DFT results

At the rev-vdW-DF2 level, an ordered monolayer of the phosphonic acid C11H26NO3P (R-PO(OH)2 → RPO3H* + ½ H2, R = 11-aminoundecyl) on adsorbate-free Pt(111) surface (remark: not checked against measurements; a small difference, which magnifies errors) shows an energy change per molecule added on taking the packing density from 3.75 to 4.28 per nm² (negative if energy is released) of -1.3 eV. At the r2SCAN+rVV10 level, one N2 molecule in amorphous InGaZnO4 (at one cell's bottleneck, centred 1.98 Å from the nearest atom of the undisturbed glass, closest contact N to O 1.60 Å) (remark: not checked against measurements; a learned potential made the glass; bonds of the glass change; the gas reacts beyond the saddle; the gas is partly an ion, which semilocal DFT favours; a lower path may be missing) shows a percolation barrier for permeation through the glass, measured from the free gas of 3.60 eV, an Ea for diffusion (highest transition state on the easiest route through the glass vs. the most stable site) of 2.50 eV and a ZPE-corrected minus uncorrected permeation barrier of 0.07 eV. At the r2SCAN-D4//ωB97X-D3(BJ) level, the gas-phase dissociative ionization e⁻ + AsH(OiPr)2 → AsH(OiPr) + OiPr⁺ (rearranged) + 2 e⁻ (remark: not checked against measurements) shows a thermochemical threshold at 0 K of 8.63 eV. At the DD-PBE0 on HSE06 geometries level, Mg on Ti's site next to a vacancy of O in rutile TiO2 in P42/mnm (charge +1, spin 1/2, about C1 symmetry, nucleus: Mg with 5 O at 1.95 to 2.02 Å, part of the defect, 2.0 Å from the atom with the most spin) (remark: this charge is never the stable one; the isotropic part lacks core polarization) shows a ²⁵Mg isotropic hyperfine coupling constant of 3.24 MHz and an anisotropic ²⁵Mg hyperfine coupling constant b (A∥ = a + 2b) of -0.28 MHz. According to transition-state theory on ωB97M-V//r2SCAN+rVV10, the reaction PH2C(CH3)3(g) → PHC(CH3)3* + H* (dissociative adsorption; PHC(CH3)3 goes to the In atom and H to the As atom) at two bonded surface atoms (bare In and bare As) on clean (110)-oriented InAs surface (periodic surface cell, 1.57 nm²) (remark: r2SCAN+rVV10 missed its lab check on barriers) has a lg(k/s⁻¹), adsorbed state → TS, at 400 °C of 0.2, a lg(k/s⁻¹), adsorbed state → TS, at 550 °C of 2.5 and a lg(k/s⁻¹), adsorbed state → TS, at 700 °C of 4.1. According to PBEsol on HSE06 geometries, a Pt atom occupying a Sn lattice site (Pt_Sn) in rutile tin dioxide (charge +1, spin 1/2, about D2h symmetry, nucleus: Sn with 6 O at 2.05 to 2.16 Å, 3.73 Å from the atom with the most spin, mean of 4 alike) has an atomic spin population (Voronoi partitioning) of -0.001 electrons. At the DD-PBE0 on HSE06 geometries level, the F-Sc pair (F_O–Sc_Hf) in ordered Hf0.5Zr0.5O2 in Pc (polar orthorhombic phase, Hf and Zr in alternate (001) planes, charge -1, spin 1/2, on the O site with 2 Hf and 1 Zr at a mean 2.11 Å, about C1 symmetry, nucleus: Hf with 7 O at 2.06 to 2.32 Å, 3.26 Å from the atom with the most spin) (remark: hardly checked against measurements for such a metal; the isotropic part lacks core polarization) shows a Hf-177 isotropic HFCC of -10.9 MHz and a ¹⁷⁷Hf anisotropic hyperfine parameter b (A∥ = a + 2b) of 2.34 MHz. At the r2SCAN+rVV10 level, a surface O atom (bonded to H and 3 Al; donating an H bond to O; 1.4 Å below the adsorbate-free surface's top heavy atom) beside reacted acetylacetone (enol) (split into C5H7O2 (on Al) and H (on O)) on hydroxylated α-Al2O3(1-102) substrate with 4.1 × 10¹⁴ terminal and 4.1 × 10¹⁴ bridging OH groups per cm² (adsorption density 0.82 nm⁻²) (remark: other products may be lower) shows a bond length d(O-H) of 1.00 Å, an O-Al bond length (min) of 1.87 Å, a maximum O–Al bond length of 1.95 Å and a H-to-acceptor separation in the H bond donated to oxygen of 1.51 Å. At the LC-ωPBE-D3(BJ)/SMD//B3LYP-D4 with no outer waters and a literature proton hydration energy level, the aqueous equilibrium [TeO(C6H4O2)(OH)3]⁻ ⇌ [TeO2(C6H4O2)(OH)2]²⁻ + H⁺ (ligand, in any protonation state: catecholate) (remark: the same calculation in ωB97M-V/SMD missed its lab check; the method's mean absolute error on like measurements is 4.1 log units) shows a pKa (25 °C) of 14.7. At the rev-vdW-DF2 level, cyclo[CH2CH2CH2CH2CH2CH2CHCH] adsorbed on Rh(100) shows a shortest C–Rh bond length between adsorbate and surface of 2.14 Å, a shortest H–Rh bond length between adsorbate and surface of 1.96 Å, a C–H bond distance in the adsorbate of 1.15 Å and a maximum C-C bond length within the adsorbate of 1.54 Å. At the PBE0-D3(BJ)//ωB97X-D3(BJ) level, the protonolysis reaction NbBr5(g) + H2O2(g) → Nb(OOH)Br4(g) + HBr(g) (remark: the same calculation in ωB97M-V missed its lab check on transition metals' reaction enthalpies) shows a ΔrH(298 K) of -17.4 kJ mol⁻¹. At the harmonic transition-state theory on RPBE//rev-vdW-DF2 level, the reaction IrCp(CO)2* → Ir(cyclo[CCHCHCHCH])(CO)2* + H* on Ir(111) precovered with 5.0 O per nm² (cell cross-section 1.61 nm^2) (remark: an adsorbate's ring lies on the surface, and has nearly left its metal; may be too fast, as any rise to the separated fragments isn't counted) shows a base-10 logarithm of the forward reaction rate constant in s⁻¹ at 200 °C of 8.7, a base-10 logarithm of the forward reaction rate constant in s⁻¹ at 300 °C of 9.6 and a base-10 logarithm of the forward reaction rate constant in s⁻¹ at 400 °C of 10.2.